DFT results

Ba6PtAg2 in P2_1/c by DFT (r2SCAN) → elastic constant (C44) 7.0 GPa, elastic constant (C55) 4.0 GPa, elastic constant (C66) 7.4 GPa, elastic constant (C15) -1.4 GPa, elastic constant (C25) 1.8 GPa, elastic constant (C35) -2.2 GPa
CeU3Pu2N6 in C2/m by DFT (r2SCAN) → states at Fermi level with spin-orbit coupling 0.81 per eV per atom
ScCu4Ga in F-43m by DFT (r2SCAN) (remark: metallic, and in good metals electrons carry most of the heat) → bulk over shear modulus 2.10, longitudinal sound speed 5.39 km/s, transverse sound speed 2.91 km/s, mean sound speed 3.25 km/s, Debye temperature 405 K, minimum lattice thermal conductivity 1.1 W/(m K)
Y7Ru6Sn23 in P-3m1 by DFT (r2SCAN) → energy of formation -0.48 eV/atom
Ni6SbAs in P4/mmm by DFT (r2SCAN) → hydrostatic bulk modulus 171 GPa
Na5Fe2(CO3)2(PO4)2 in Pm by r²SCAN+U → energy of formation -2.14 eV/atom
Pb5Zr3Ti2O15 (PZT 60/40) in R3m by DFT (r2SCAN) → energy above hull 38 meV/atom, cohesive energy 5.95 eV/atom, density 7.91 g/cm³, formation energy with spin-orbit coupling -2.563 eV/atom
C17H11MnN5S2 in C2/c by r²SCAN+rVV10 → electron mass (at 5° from c) 0.84 m_e, electron mass (along b) 3.1 m_e, electron mass (at 5° from the normal to the bc plane) 5.4 m_e
Ag2CdSnTe4 in I-42m by r²SCAN+rVV10 → electron mass (in the ab plane) 0.047 m_e, electron mass (along c) 0.057 m_e
C20H18CdN8O10 in P-1 by r²SCAN+rVV10 shifted to the HSE06 gap → refractive index at 589 nm (at 40° from b) 1.50, refractive index at 589 nm (at 31° from c) 1.92, refractive index at 589 nm (at 29° from a) 2.37
Dy3NiSi2 in Pnma by DFT (r2SCAN) → nearest neighbours (Ni–Si) 2.43 Å, nearest neighbours (Dy–Ni) 2.79 Å
CaNi2Zn2 in I4/mmm by DFT (r2SCAN) → mean Bader charge (Ca) 1.40 e, mean Bader charge (Ni) -0.54 e, mean Bader charge (Zn) -0.15 e